Sn3SiGe5C9 (P31m, #157) was studied in DFT (PBEsol), where its energy of mixing from SnSi2C3 and SnGe2C3 in the P3m1 structure equals -0.901 meV/atom.